Simulation summary

1. VSeS (P-3m1), 2 + 2 superlattice: r²SCAN+D3(BJ) average DOS within approximately ±0.4 eV of the Fermi level 0.648 states/eV per atom
2. NaAgCu2Zr2S6 (Amm2), 1 + 1 superlattice: r2SCAN meta-GGA (remark: doubtful) hole eff. mass (directional harmonic avg.) 0.628 mₑ
3. Co4Fe (R-3m, no. 166): HSE06 hybrid DFT calculated band gap Eg 0.00 eV
4. BaSr2TeS2 (Cc, no. 9): HSE06 hybrid DFT ΔHf -2.15 eV per atom